Calculated properties

According to r2SCAN+rVV10, AlN (wurtzite), Mg content 8.33% and Hf content 8.33% of cation sites ((0001) film at -3% biaxial strain, one quasi-random Al40Mg4Hf4N48 cell) has a density of 4.239 g/cm³, an effective polar phonon frequency (perpendicular to c) of 681 cm-1 and an effective polar phonon frequency (along c) of 596 cm-1.
According to HSE06 on r2SCAN geometries, a Ga atom (bonded to 5 O; to 4 O without the defect; 2.39 Å from the defect) at an O vacancy (charge +2; the missing O was bonded to 2 In and 1 Ga; nearest metals In at 2.3 Å, In at 2.3 Å, Ga at 2.4 Å, Zn at 2.6 Å and Zn at 3.4 Å) in amorphous In-Ga-Zn oxide (In:Ga:Zn = 4:2:3) (remark: such values missed their lab check; a learned potential made the glass) has a quadrupole coupling C_Q of ⁷¹Ga of 31.9 MHz.
According to HSE06-D3//r2SCAN+rVV10, SiMe3Cl adsorbed on bare monoclinic HfO2(-111) (coverage 0.76 per nm², reacted: split into SiC3H9 (on O) and Cl (on Hf), 1 Si-Cl bond opened) (remark: not checked against measurements; other products may be lower) has a reactive adsorption energy from the gas (negative if exothermic) of -2.70 eV.
At the PBE0-D3(BJ) on r2SCAN+rVV10 geometries level, the reaction Mg-O + H2O → Mg-OH + H-O of one molecule with one Mg-O bond in CaMgSi$_{2}$O$_{6}$ (amorphous) (at one 2.02 Å bond picked for a low transition state and for a low product, with the attacked Mg bonded to 5 O, and the leaving O to 1 Si, 1 Mg and 1 Ca at angles of 88° and 118° to the bond) (remark: a learned potential made the glass) shows a calculated gap of the cell at Γ (before the molecule comes) of 6.69 eV and a calculated gap of the cell at Γ (with the molecule beside it, before it reacts) of 6.59 eV.